DFT results

HSE run on gallium dangling bond back-bonded to three nitrogen atoms near the interface of SiO2 with the (1-100) surface of GaN, 0.7 Å into the GaN from interface 2, total charge +1, reaction: Ga-H + H on an anion → bare Ga + H2 (remark: one path at one site in one model; not checked against measurements) finished: energy of the transition state relative to the neutral dangling bond alone, H2 in the gas and a hole at the valence edge of GaN = -2.53 eV, energy of the final state relative to the neutral dangling bond alone, H2 in the gas and a hole at the valence edge of GaN = -2.83 eV